First-principles data

Task: estimate the TASK result for O-deficient site (V_O) with added Cl close to the a-Al₂O₃/a-SiO₂ interface (at a depth of 1.2 Å in amorphous Al₂O₃ from interface 1) (remark: one site in one model; shallow levels aren't counted; includes a wider rearrangement of the stack).
Answer: most stable defect charge state with the Fermi energy at the amorphous Al₂O₃ valence-band edge 1 e and thermodynamically stable charge state for EF at the a-Al₂O₃ CBM -1 e